{"formula": "Co3Sn2S2", "sg": "R-3m, No. 166", "case": "neutral Co antisite on the Sn site (Co_Sn) (6-fold site), supercell of 28 atoms", "xc": "GGA-PBEsol", "remark": "doubtful: the moment doesn't fit the electron count, so bands are partly filled on this k-mesh", "net spin magnetic moment per cell [μB]": 3.968, "maximum spin magnetic moment on a single atom [μB]": 2.088}
{"formula": "ordered In0.25Ga0.25Al0.5N", "sg": "P-42m, No. 111", "case": "neutral native N interstitial (N_i), supercell of 64 atoms", "xc": "r²SCAN", "net spin magnetic moment per cell [μB]": 1, "maximum spin magnetic moment on a single atom [μB]": 0.241}